compound, space group, system, method, defect formation energy [eV]
Bi2RhY, P4/nmm, "V_Rh^× defect, 32-atom supercell, referenced to the pure elements", DFT (r2SCAN), 0.1